Calculated properties

Al(CH3)F adsorbate on RuAl(100), Al-terminated / r²SCAN+rVV10//rev-vdW-DF2 (remark: the same calculation in rev-vdW-DF2 missed its lab check) / formation energy referenced to solid Al and gas-phase CH4, HF and H2 -1.67 eV
gas-phase reaction Mo(O)Me4 → Mo(O)Me3 + Me / a collision-limit estimate on r²SCAN-D4//PBE0-D3(BJ) (remark: not checked against measurements) / log10 of the upper limit to the high-pressure-limit rate constant (s⁻¹) at 200 °C 5.1 / log10 of the upper limit to the high-pressure-limit rate constant (s⁻¹) at 300 °C 7.5 / log10 of the upper limit to the high-pressure-limit rate constant (s⁻¹) at 400 °C 9.3
Y-doped tetragonal HfO2 (P42/nmc, 6.25% cation substitution, 1.56% of O sites vacant for charge compensation) with dopants sequentially filling adjacent cation planes perpendicular to the b axis of the polar phase, fully relaxed Hf30Y2O63 supercell / HSE06 on r²SCAN+rVV10 geometries (remark: not checked against measurements; the tetragonal cell is distorted, and is tetragonal only on average) / highest occupied electronic level measured from that of the polar Pca2_1 structure, with energies lined up at the anions 0.03 eV / CBM relative to the polar Pca21 phase's CBM, anion-aligned 0.96 eV
bare TiN(100), S atom (bonded to H and C, and to Ti of the surface) of intact adsorbed BuSH, coverage 0.86 per nm² / PBEsol ΔSCF on r²SCAN+rVV10 geometries (remark: not checked against measurements) / core-level S 2p3/2 binding-energy shift (relative to S bonded to H and C in gaseous BuSH, after adding the adsorbate-free surface's work function) -1.87 eV
reaction Cu(hfac)(vtms)* → Cu(vtms)* + hfac* on Cu(111), hfac: hexafluoroacetylacetonate, vtms: vinyltrimethylsilane, SiC5H12 / harmonic transition-state theory on RPBE//rev-vdW-DF2 (remark: the reactant is unbound in this method, so this means little) / 200 °C forward rate constant, log10(k/s⁻¹) 12.7 / 300 °C forward rate constant, log10(k/s⁻¹) 12.7 / 400 °C forward rate constant, log10(k/s⁻¹) 12.8
a-InGaZnO4, Zn atom (neighbours O at 1.81, 1.82 and 2.05 Å; nearest metal Ga at 2.94 Å; 2.38 Å from the defect) at an O vacancy (charge +1; the missing O was bonded to 2 Ga and 1 Zn; nearest metals Ga at 1.8 Å, Ga at 1.8 Å, Zn at 2.4 Å, Ga at 3.9 Å and In at 3.9 Å) / HSE06 on r²SCAN geometries (remark: a learned potential made the glass; this form is never the stable one in HSE06) / Ns↑ − Ns↓ in the atom's PAW sphere -0.001 electrons / p-electron spin moment of the atom within its PAW sphere 0.004 electrons / nd↑ − nd↓ in the atom's PAW sphere 0.007 electrons
two-atom system of uncharged Kr and Os in free space, lowest-energy state found, with respect to the isolated atoms / scalar-relativistic LDA (remark: not checked against measurements; lacks spin-orbit coupling, which matters here) / interatomic potential energy U(r) at r = 1.1 Å 139.1 eV / interatomic potential energy U(r) at r = 1.2 Å 88.34 eV / interatomic potential energy U(r) at r = 1.3 Å 56.52 eV / interatomic potential energy U(r) at r = 1.4 Å 36.25 eV / interatomic potential energy U(r) at r = 1.5 Å 23.23 eV / interatomic potential energy U(r) at r = 1.6 Å 14.85 eV
Ru (space group No. 194), silicon solute on a ruthenium site at an edge ⟨a⟩ dislocation on the basal plane, 1/3⟨11-20⟩(0001) slip system, line direction ξ = ⟨1-100⟩, 1 defect per 9.3 Å of line length / RPBE on PBEsol geometries (remark: the same calculation in r2SCAN missed its lab check in other metals) / segregation energy to the dislocation, sign chosen so that positive means attraction 1.20 eV
gas-phase dissociation PhNO2 → Ph + NO2, parent molecule: nitrobenzene / PBE0-D3(BJ)//ωB97X-D3(BJ) (remark: not checked against measurements) / 0 K bond dissociation energy 3.03 eV
CO adsorbed on Ir(111) precovered with 5.8 CO per nm², 1.03 nm² cell / rev-vdW-DF2 / net charge of the adsorbed species by Bader analysis -0.12 e / ΔΦ (after minus before adsorption) 0.07 eV / maximum harmonic vibrational wavenumber of the adsorbate 1996 cm⁻¹
B2 Ru5 Ta3 (space group No. 127), after r2SCAN structural relaxation / LAK + Boltzmann transport with a constant mean free path (remark: the same calculation in r2SCAN missed its lab check; so anisotropic that a polycrystal's value can lie far from the mean) / apparent charge-carrier density from the modulus of the mean Hall constant at 295 K 0.256 ×10²² cm⁻³
fragmentation of surface-bound SiHN(C(CH3)(NCH(CH3)2))(CH(CH3)2) into surface-bound SiN(C(CH3)(NCH(CH3)2))(CH(CH3)2) and one H adatom on silicon-terminated NiSi2(111) / r²SCAN+rVV10//rev-vdW-DF2 (remark: the same calculation in rev-vdW-DF2 missed its lab check) / activation energy from the adsorbed reactant 0.40 eV
ScF3 bulk phase (space group Pm-3m), etch reaction ScF3(s) + NH3(g) → ScF3(NH3)(g) / ωB97M-V//r²SCAN+rVV10 (remark: only r2SCAN+rVV10 has a lab check's verdict) / overall energy of reaction per atom etched 2.30 eV
dissociative attachment process e + CClI3 → Cl⁻ + CI3 in the gas phase / CCSD(T)//ωB97X-D3(BJ) (remark: not checked against measurements) / 0 K thermochemical threshold energy -0.77 eV
α-GaN, V_N-V_Ga pair, spin magnetic moments of 1 and 0 μB in charge states -1 and -2, respectively / DD-r²SCAN / E(-/2-) - E_VBM 2.11 eV / E_CBM - E(-/2-) 1.58 eV
the reaction Al(C2H5)Cl2* → Al(C2H5)Cl* + Cl* on Al/Co-terminated CoAl(110) / harmonic transition-state theory on RPBE//rev-vdW-DF2 (remark: the saddle is mainly another motion than the bond's breaking) / 200 °C forward rate constant, log10(k/s⁻¹) 12.1 / 300 °C forward rate constant, log10(k/s⁻¹) 12.2 / 400 °C forward rate constant, log10(k/s⁻¹) 12.2 / log10 of the reverse rate constant in s⁻¹ at 300 °C, per site at unit coverages 9.4 / log₁₀ of the surface reaction probability per collision from the gas phase at 300 °C 0.0
bare TiN(100) versus amorphous SiO2 with 4.1 OH per nm², initial uptake of tricarbonyl(trimethylenemethane)ruthenium after the inhibitor pyrrole (100 Pa; a layer with a one-molecule gap in each cell wherever it stays), precursor at 10 Pa / transition-state theory on rev-vdW-DF2//r²SCAN+rVV10 (no better than guessing on published processes) (remark: this method missed its lab check on sticking probabilities; first steps on ideal surfaces, not a film's selectivity; one patch of a glass that a learned potential made; the limits are for a further step that takes 1 s or no time; the reference surface relaxed to a lower form; the slab has a lower form; this approach missed its lab check on selectivity; uptake on SiO2 is rough; uptake on TiN(100) is rough) / lower-bound log₁₀ uptake-rate ratio, TiN(100)/SiO2, at 150 °C -6.3 / lower-bound log₁₀ uptake-rate ratio, TiN(100)/SiO2, at 250 °C -5.1 / lower-bound log₁₀ uptake-rate ratio, TiN(100)/SiO2, at 350 °C -4.1 / upper limit of log10 of the uptake rate on TiN(100) over that on SiO2 at 150 °C -0.3 / upper limit of log10 of the uptake rate on TiN(100) over that on SiO2 at 250 °C 2.2 / upper limit of log10 of the uptake rate on TiN(100) over that on SiO2 at 350 °C 4.1
an extra Rh atom in amorphous Hf41Si11N48, relaxed from the largest voids, mean over sites / r2SCAN (remark: a learned potential made the glass) / QTAIM charge of Rh at the equilibrium position -0.94 e / Bader volume of Rh at its equilibrium site 21.9 Å^3 / magnetic moment of Rh at rest 0.0 μB / minimum interatomic distance to Rh at its resting site 2.20 Å
NH2/OH/NH-terminated amorphous Si2N2O (1.7, 3.4 and 3.4 groups/nm², respectively), reaction N-H* + BCl3 → N-BCl2* + HCl, in-plane cell area 1.18 nm² / rev-vdW-DF2//r²SCAN+rVV10 (remark: r2SCAN+rVV10 missed its lab check on barriers; includes a surface proton's move; its edge-sharing tetrahedra may be unusually reactive; one patch of a glass that a learned potential made; the slab has a lower form) / barrier height measured from the adsorbed state 0.72 eV
a single Ru adatom on two layers of pseudomorphic Nb on Mo(110) / RPBE (remark: not checked against measurements; the added element's arrangement is assumed) / ΔE_hop, easy direction 0.411 eV
β-Si3N4 (space group P63/m), Si on N's site next to interstitial O, charge 0, spin 1/2, on the N site with 3 Si at a mean 1.74 Å, about C1 symmetry, nucleus: Si with 1 O at 1.65 Å and 3 N at 1.70 to 1.81 Å, 2.64 Å from the atom with the most spin / r²SCAN on HSE06 geometries (remark: this charge is never the stable one) / Voronoi atomic spin population ρ 0.042 electrons
amorphous In-Ga-Zn oxide (In:Ga:Zn = 1:4:1), O atom (bonded to 1 In and 2 Ga; to 1 In and 3 Ga without the defect; 2.55 Å from the defect) at an O vacancy holding two H (charge 0; as two H on metals; the missing O was bonded to 3 Ga; nearest metals Ga at 1.8 Å, Ga at 2.0 Å, Ga at 2.4 Å, Ga at 2.8 Å and Zn at 3.2 Å) / r2SCAN (remark: such values missed their lab check; a learned potential made the glass) / ¹⁷O quadrupole coupling constant (C_Q) 3.79 MHz / electric field gradient asymmetry parameter 0.24
the aqueous equilibrium [Ba(H2O)9]²⁺ + H2PO4⁻ ⇌ [Ba(H2PO4)(H2O)8]⁺ + H2O, ligand, in any protonation state: phosphate / LC-ωPBE-D3(BJ)/SMD//B3LYP-D4 with no outer waters (remark: the same calculation in ωB97M-V/SMD missed its lab check; the method's mean absolute error on like measurements is 8.8 log units) / log10 K_assoc at T = 25 °C 0.6
FeCp2 adsorbed on hydroxylated α-Al2O3(0001), with 15.3 bridging OH per nm², molecularly adsorbed at 0.73 per nm² / r²SCAN+rVV10 / E_def(surface) 0.02 eV / adsorbate deformation energy 0.02 eV / interaction energy of the deformed adsorbate and surface -0.76 eV / E_ads,nl (nonlocal dispersion part of the adsorption energy) -0.42 eV
HfZrO4 (space group Pc), In migration by the interstitial mechanism, an ordered alloy, path: the lowest for long-range travel along one line, charge +1 / r2SCAN (remark: a rival form or path lies close; it may have changed its form; not checked against measurements) / hopping barrier for (001) biaxial strain of +2% 1.382 eV
trigonally bonded (sp²) a-BN, one NH3 molecule / transition-state theory on rev-vdW-DF2 on r²SCAN+rVV10 geometries (remark: not checked against measurements; the glass is a bond-switching model; may hold only below about 10^-11 Pa; for the intact gas, which may also react with the glass; uncertain by an order of magnitude or more; a real film may be far more permeable; in some cells a lower path may be missing, or the barrier is only a lower bound for its path, or one of the path's saddles is unconfirmed, so the barrier may be too low) / common logarithm of the infinite-dilution permeability in mol m⁻¹ s⁻¹ Pa⁻¹ at T = 25 °C (median of 5 supercells) -57.7
Si(100)-(2×1) passivated with one H per dimer atom (two per dimer), etch step (*O)2(*SiH)SiH + H2O2(g) → (*O)2SiH(OH) + *SiH(OH) (H2O2 breaking the Si-Si dimer bond; O inserted in two of its back bonds), 1.18 nm² slab cell / rev-vdW-DF2//r²SCAN+rVV10 (remark: not checked against measurements) / binding energy of the reactant on the surface before reaction (negative if bound) -0.29 eV / product energy with respect to the separated reactants -5.70 eV
dissociative attachment process e + CHI2 → I⁻ + CHI in the gas phase / B2GP-PLYP-D3(BJ)//ωB97X-D3(BJ) (remark: not checked against measurements; a ground state's spin is unsure) / 0 K thermochemical threshold energy -0.36 eV
post-reaction complex for the gas-phase ligand metathesis In(CH3)3 + SiCl4 → In(CH3)2Cl + SiCl3CH3, spin-zero state / ωB97M-V//ωB97X-D3(BJ) (remark: not checked against measurements) / relative enthalpy ΔH at 298 K (isolated reactants taken as zero) -120.9 kJ mol⁻¹
perovskite LaLuO3, (001) film at 0% biaxial strain, space group Pnma, pseudocubic axes a ≤ b, single domain at 0 K and fixed strain / r²SCAN+rVV10 with PBEsol's Born charges and ε∞ (remark: not checked against measurements) / average static permittivity ⟨εs⟩ 29.1 / static dielectric constant perpendicular to the film 27.5 / static κ along the a axis 27.4 / static permittivity εb 32.4 / c-axis static dielectric constant 27.5
two-atom system of uncharged Sc and Sr in free space, lowest-energy state found, with respect to the isolated atoms / scalar-relativistic MP2 (remark: not checked against measurements) / interatomic potential energy U(r) at r = 1.5 Å 20.93 eV / interatomic potential energy U(r) at r = 1.6 Å 14.83 eV / interatomic potential energy U(r) at r = 1.8 Å 7.792 eV / interatomic potential energy U(r) at r = 2.6 Å 1.415 eV / interatomic potential energy U(r) at r = 3 Å 0.871 eV
a shorted capacitor of polar (Pca21) Hf0.5Zr0.5O2 (111) between Ru(0001) electrodes, 6 cation planes thick, ordered alloy, hcp Ru strained to fit the film, abrupt single-domain model, polarization counted from cubic fluorite, with 1/2 O added for each outermost cation at its top interface, at the top electrode / PBEsol with a finer k-mesh on r²SCAN+rVV10 geometries (remark: the same calculation in r2SCAN+rVV10 missed its lab check; includes any change in the interface's bonding) / change in electron Schottky barrier height on polarization reversal (P away from minus toward the electrode) -0.13 eV